First-principles data

compound	system	method	remark	core-level Xe 3d5/2 binding-energy shift (relative to Xe bonded to 2 F in gaseous XeF2) [eV]
Si(100)-(2×1) with every dimer capped by one NH2 and one H, the NH2 groups aligned on one side of the row	Xe atom (no bond to the surface) of reacted XeF2 (split into Xe (with no bond to the surface) and 2 × F (on Si)), areal coverage of 0.85 per square nanometer	HSE06 ΔSCF on r2SCAN+rVV10 geometries	not checked against measurements; other products may be lower	-4.73